Calculated properties

MACE-MPA-0+D3(BJ) (machine-learned potential) gives ordered Al0.5Ga0.5N in P3m1, no. 156 (+2.4% [0001] uniaxial strain) a volume of 11.1 Å³ per atom. PBEsol gives ZnSrAsH in R-3m, no. 166 a hole mass (harmonic mean over directions) of 0.202 m_e. MACE-MPA-0 (machine-learned potential) predicts that Sn5STe4 in R-3m has a bulk modulus of 40 GPa. r²SCAN gives AuCu3-type Al3Pu (+1.5% equibiaxial strain in (001)) (remark: doubtful: the result may have an error that comes from the set-up or the analysis) a largest spin moment on one atom of 4.939 μB.